## GeSb2Se4 in R-3m
r²SCAN+rVV10 results
electron density-of-states effective mass: 0.19 m_e
effective density of states for electrons at T = 300 K: 2e+18 per cm³
energy separation to the next conduction band: 0.54 eV
valence-band hole effective mass: 0.22 m_e
density-of-states mass m_d* for holes: 0.20 m_e
valence band effective density of states N_v at 300 K: 2.3e+18 per cm³